Simulation summary

* Ca2Bi2SbPO8 (space group Cm): r2SCAN meta-GGA mean separation ⟨d⟩ between antimony and its 3 closest neighbors 2.038 angstrom, mean separation ⟨d⟩ between phosphorus and its 3 closest neighbors 1.814 angstrom